Calculated properties

Compound; Space group; Functional; Cell volume per atom [Å³ per atom]
HfTiCN; P4/mmm; PET-OMat-S (machine-learned potential); 11.1